Simulation summary

SnMgO2 (space group P4mm, #99), 8 GPa / PBEsol+D3 (remark: doubtful: it relaxed to a cell whose proportions differ from the given one's by over 8%) / calculated electronic band gap: 0.32 eV